Computed values

PBE+D3 gives rutile-type silica a formation energy of -2.69 eV/atom. Experimentally, it has a formation enthalpy of -874.4 kJ/mol (stishovite, 298 K).
LDA predicts that Y3AlO6 in Cm (remark: doubtful: it includes the strain energy of another functional's geometry) has a formation energy of -3.67 eV/atom.
LDA predicts that PbMnSe2 in I41/amd (remark: doubtful: it includes the strain energy of another functional's geometry) has a formation energy of -0.19 eV/atom.
PBE predicts that Zn5S2Se2Te in R3m has a formation energy of -0.65 eV/atom.
PET-MAD-S 1.6 (machine-learned potential) predicts that a 2D sheet of SnSeTe has a formation energy of -0.22 eV/atom.
PBE gives Ca2Co3P4 in I4/mmm a formation energy of -0.74 eV/atom.
PBE predicts that InGa4P3As2 in R3m (remark: doubtful: it includes the strain energy of another functional's geometry) has a formation energy of -0.32 eV/atom.
MACE-MPA-0 (machine-learned potential) gives PdAg in Pm a formation energy of -0.05 eV/atom.